Computed values

Crystal & Space group & Functional & Bandwidth of hyperbolic dispersion [eV] & Mean interband ε″ (800–2500 nm) \\
\hline
Pd₇Ge₂Bi & I4/mmm, No. 139 & DFT (r2SCAN) & 0.00 & 35 \\
AuGeTe & Pca2₁, No. 29 & DFT (r2SCAN) & 0.00 & 31 \\